(001) monoclinic Al2Pd5 surface (C2/c, no. 15), slab thickness = 7.1 Å by r2SCAN -> E_vac − EF 4.52 eV
CaMgPt2Al, (100) film, about 10 Å thick, with Ga for the outermost Al by vdW-DF3-opt1 -> E_vac − EF 3.89 eV
(311) cubic GaSc3 surface (Pm-3m, no. 221), slab thickness = 7.8 Å by r²SCAN+SOC -> E_vac − EF 3.36 eV
(100) tetragonal NiHfSi2 surface (P4/nmm, no. 129), slab thickness = 7.3 Å by HSE06 -> E_vac − EF 4.30 eV
Ga2Ag3, (0001)-oriented slab, ca. 11 Å thick, outermost gallium exchanged for indium by r2SCAN (remark: doubtful: this method may have relaxed the cell to another structure than the given one) -> E_vac − EF 4.25 eV
(110) tetragonal W5As4 surface (I4/m, no. 87), slab thickness = 13.6 Å by rev-vdW-DF2 -> E_vac − EF 4.27 eV
BaLaPd2P2 (P-3m1), (11-20) surface, 8.4 Å film by PBEsol -> E_vac − EF 3.54 eV
Sr6Sb3O2, (101)-oriented slab, about 15 Å thick, orientation given in the ordered crystal's axes, with carbon in place of the outermost oxygen by vdW-DF2 (remark: doubtful) -> E_vac − EF 2.97 eV